Computed values

Compound; Symmetry; System; Method; Remark; Result
BSb; P42/mnm; -; hybrid DFT (HSE06); -; hole mass (harmonic mean over directions) 0.271 m_e
ScSbSe2Te; P1; Br substitutional on Te (next to 2 Sb and 1 Sc), 1 in 6; rVV10; -; substitution energy -0.22 eV
Sc5Co4Ga; P4/mmm; -; hybrid DFT (HSE06); -; "density of states within about 0.2 eV of the Fermi level 0.304 states/eV per atom; spin polarisation near the Fermi level 3.60 %; largest spin moment on one atom 1.561 μB"
rhombohedral potassium niobate; -; Ra substitutional on K, 1 in 7; PET-MAD-S 1.6 (machine-learned potential); -; substitution energy -1.82 eV
Ba2AuSn3; Fmmm; Pd substitutional on Au, 1 in 4; optB88-vdW; -; density of states within about 0.4 eV of the Fermi level 0.444 states/eV per atom
Ag3Cu(10-10); P63/mmc; 9.7 Å film; DFT-PBEsol; -; work function 4.51 eV
Ba2HfOS3(010); Immm; 12.4 Å film; r2SCAN+D3(BJ); -; surface energy 0.86 J/m²
AlGeO3(11-20); P-31m; 4.8 Å film; DFT (r2SCAN); -; surface energy 1.63 J/m²
Ti8C3N2; C2/m; (110) surface, 10.2 Å film; hybrid DFT (HSE06); doubtful: it includes the strain energy of another functional's geometry; surface energy 2.58 J/m²
Zr2SeTe3; Pm; 2D sheet, 2 layers; MS1; -; work function 4.92 eV
Y6AuAg5; P2/m; Ca substitutional on Y (14-fold site), 1 in 12; HSE12; -; density of states within about 0.4 eV of the Fermi level 0.513 states/eV per atom
CuAgBiF8; Cm; -; rev-vdW-DF2; -; "density 5.403 g/cm³; mean distance to the nearest neighbour 1.970 Å; lattice constant a 9.341 Å; lattice constant b 7.131 Å; lattice constant c 4.962 Å; β of the conventional cell 98.08 °"
Ta2WVS8; P3m1; -; r2SCAN+D3(BJ); -; largest spin moment on one atom 1.122 μB
Tl2InN3O6; C2; -; vdW-DF; doubtful; hole mass (harmonic mean over directions) 2.793 m_e
MgTaRuCo; F-43m; Rh substitutional on Co, 1 in 8; DFT (LDA); -; density of states within about 0.4 eV of the Fermi level 0.336 states/eV per atom
Y3Sc4InN8; R3m; neutral Sc vacancy (site 3 of 4), 48-atom cell; r2SCAN+D3(BJ); doubtful: the moment doesn't fit the electron count, so bands are partly filled on this k-mesh; "net spin moment of the cell 2.125 μB; largest spin moment on one atom 0.373 μB"
Ti3Ag3S8; R-3m; -; DFT-PBEsol; -; bulk modulus 84 GPa
PdTl2F6(110); Fm-3m; 9.0 Å film; DFT (r2SCAN); -; ionization potential 7.70 eV
NbPdSi(010); Pnma; 7.5 Å film; DFT-PBEsol; -; density of states within about 0.2 eV of the Fermi level 0.783 states/eV per atom
BiMnSe3; P21/m; (010) surface, 7.3 Å film; DFT-PBEsol; -; surface energy 0.39 J/m²
cadmium silicon phosphide chalcopyrite; -; Mn substitutional on Cd, 1 in 10; DFT (LDA); -; "net spin moment of the cell 5 μB; largest spin moment on one atom 4.516 μB"
palladium (Pd); -; -; DFT (LDA); -; density of states within about 0.4 eV of the Fermi level 1.798 states/eV per atom
yttrium platinum borocarbide (YPt2B2C); I4/mmm; -; DFT (LDA); doubtful: it includes the strain energy of another functional's geometry; energy of formation -0.64 eV per atom
Mg14MnBi; P-6m2; -; PBEsol+DMFT; -; "largest lasting moment of a d shell in the paramagnet 3.441 μB; largest instantaneous moment of a d shell 3.549 μB"
Zr3Ti3Ge2Si; P-62m; (10-10) surface, 12.1 Å film; hybrid DFT (HSE06); -; work function 3.45 eV
Rb2NiCl5; I4mm; -; DFT (r2SCAN); -; "elastic constant C44 9.29 GPa; largest spin moment on one atom 0.838 μB; Poisson's ratio (Hill average) 0.287; longitudinal speed of sound in a polycrystal 2.938 km/s; transverse speed of sound in a polycrystal 1.606 km/s; elastic Debye temperature 172.9 K"
Sc4PdCu2Ga; R-3m; neutral Ga on the Sc site (8-fold site), 32-atom cell, from the pure elements; hybrid DFT (HSE06); doubtful: it includes the strain energy of another functional's geometry; defect formation energy 0.75 eV
BaSrCuSb; F-43m; -; vdW-DF2; -; volume 35.5 Å³ per atom
YSc4In3N8; Cm; C substitutional on N (site 7 of 8), 1 in 16; DFT-PBEsol; -; "theoretical widest gap near the Fermi level 1.057 eV; theoretical gap between filled and empty levels 0.000 eV"
Sc4PtCu2Ga; R-3m; Y substituting for Sc (14-fold site), 1 in 16; DFT (r2SCAN); -; substitution energy 0.25 eV
KLaSSe; R3m; (11-20) surface, 4.3 Å film; hybrid DFT (HSE06); -; electron affinity 1.76 eV
CaPtP(11-20); P-6m2; 4.0 Å film; HISS; -; work function 4.32 eV